First-principles data

| Compound | System | Functional | Remark | Result |
|---|---|---|---|---|
| Si(110) with adsorbed H covering the rest of the surface | band of the bend of SiH bonded to Ge and two Si (mixed with the bend of SiH bonded to three Si; 3 modes per cell) at the reacting site before the step SiH2Cl2(g) → SiHCl2* + H* (at two bonded surface atoms (bare Ge and bare Ge)), computational cell 1.3 nm² in area | PBEsol | not checked against measurements; rough, from few k-points | total in-plane IR intensity per cell (both components added) 830 km/mol |
| amorphous SiO$_2$ with a surface OH density of 4.1 nm⁻² | band of the antisymmetric Si-O stretch of O bonded to two Si (one mode per cell) at the reacting site after the step O-H* + Si2Cl6 → O-Si(SiCl3)Cl2* + HCl (SiCl3 = trichlorosilyl), computational cell 1.5 nm² in area | PBEsol | not checked against measurements; one small patch, and a learned potential made the glass; the product may have lower forms | out-of-plane IR intensity per cell 350 km/mol |
| β-Si$_3$N$_4$(0001) surface terminated with 6.0 NH$_2$ and 6.0 NH per nm² | band of the C-H stretch of CH3 bonded to N (the lower in wavenumber of 2 such; 2 modes per cell) at the reacting site after the step N-H* + SiMe3(NMe2) → N-SiMe2(NMe2)* + CH4, computational cell 1.5 nm² in area | rev-vdW-DF2 | not checked against measurements; the product may have lower forms | out-of-plane IR intensity per cell 120 km/mol |
| hydroxylated α-Al2O3(0001), with 15.3 bridging OH per nm² | band of the bend of OH bonded to two Al and Hf (the 2nd highest in wavenumber of 3 such; one mode per cell) at the reacting site after the step O-H* + Hf(MeCp)2Me(OMe) → O-Hf(MeCp)2(OMe)* + CH4, 1.4 nm² cell | PBEsol | not checked against measurements; the product may have lower forms; rough, from few k-points | total in-plane IR intensity per cell (both components added) 41 km/mol |